At the rev-vdW-DF2 level, Mo(CH<sub>2</sub>CHCHCH<sub>2</sub>)<sub>2</sub>(CH<sub>2</sub>CHCCH<sub>2</sub>)(ads) on Mo(110) shows a shortest adsorbate-surface Mo-Mo bond length of 2.47 Å, a shortest interfacial C–Mo bond, adsorbate C to surface Mo of 2.12 Å, a shortest interfacial H–Mo bond, adsorbate H to surface Mo of 2.07 Å, a longest carbon-hydrogen bond length in the adsorbate of 1.16 Å, a longest C–C bond in the adsorbed species of 1.52 Å and a longest molybdenum-carbon bond length in the adsorbate of 2.39 Å.